Calculated properties

With r2SCAN-L, we obtain for cubic InZnCaBa (space group F-43m, cubic) a density of states within about 0.4 eV of the Fermi level of 0.760 states/eV per atom.

With HISS, we obtain for the Br_{P} defect (6-fold site) in monoclinic WP2 (substitution level 1/24) a density of states within about 0.4 eV of the Fermi level of 0.199 states/eV per atom.

With HSE12s, we obtain for CuZn2Al (space group I4/mmm) a density of states within about 0.4 eV of the Fermi level of 0.269 states/eV per atom.

With rev-vdW-DF2, we obtain for rhombohedral GeSc2Te4 (space group R3m, rhombohedral) a density of states within about 0.4 eV of the Fermi level of 0.238 states/eV per atom.

With DFT-PBEsol, we obtain for orthorhombic Zn6Cu5Pd (space group Cmmm, orthorhombic) a density of states within about 0.4 eV of the Fermi level of 0.290 states/eV per atom.

With BEEF-vdW, we obtain for corundum-type Ti2O3 (space group R-3c, rhombohedral) (remark: doubtful: the average over energy may be far from the value at the Fermi level itself, and can even change the other way) a density of states within about 0.4 eV of the Fermi level of 0.600 states/eV per atom.

Calculations on the Va_{Ni} (q = 0) defect (site 1 of 3) in tetragonal CuNi4Ca2Ge3 (space group P-4m2, tetragonal) (30-atom supercell) with DFT (LDA) yield a density of states within about 0.4 eV of the Fermi level of 0.609 states/eV per atom.

With optB88-vdW, we obtain for tetragonal In2Ir2Sr (space group I4/mmm, tetragonal) a density of states within about 0.4 eV of the Fermi level of 0.532 states/eV per atom.

With hybrid DFT (HSE06), we obtain for the Sn_{Pd} (q = 0) defect (site 1 of 3) in tetragonal Sn3Pd4Sr2As (space group P-4m2, tetragonal) (30-atom supercell) a density of states within about 0.4 eV of the Fermi level of 0.393 states/eV per atom.

Calculations on triclinic Cu4Ag4Pt3Ru3 (space group P-1, triclinic) with HSEsol yield a density of states within about 0.4 eV of the Fermi level of 0.481 states/eV per atom.

Calculations on trigonal Pt2LaSrP2 (space group P-3m1, trigonal) with DFT-PBEsol yield a density of states within about 0.4 eV of the Fermi level of 0.344 states/eV per atom.

With vdW-DF2, we obtain for Ag11CuSn3Sb (space group Pmm2) a density of states within about 0.4 eV of the Fermi level of 0.268 states/eV per atom.